Calculated properties

Formula, Symmetry, Case, Method, Result
ordered Mg0.5Zn0.5O, P3m1, +4.5% [0001] uniaxial strain, PBEsol+D3, energy relative to the unstrained structure 6.387 meV atom⁻¹; uniaxial stress (tension positive) 4.524 GPa
rocksalt BaS, -, +2.4% biaxial strain parallel to (001), PET-OMat-S+D3(BJ) (machine-learned potential), energy relative to the unstrained structure 11.85 meV atom⁻¹; half-trace of the in-plane stress tensor (compression negative) 2.275 GPa
graphite (C), P63/mmc, +1% biaxial strain in the (0001) plane, LDA, energy relative to the unstrained structure 6.832 meV atom⁻¹; half-trace of the in-plane stress tensor (compression negative) 12.33 GPa
AlBN2, R3m, +0.5% [0001] uniaxial strain, PET-OMAD-S (machine-learned potential), energy relative to the unstrained structure 0.364 meV atom⁻¹; uniaxial stress (tension positive) 2.957 GPa